| crystal | space group | system | theory | D(E) averaged from about 0.4 eV below to about 0.4 eV above EF [states/eV per atom] |
|---|---|---|---|---|
| La3Zn8GaIn3 | P1 | close pair | HSE12 | 0.311 |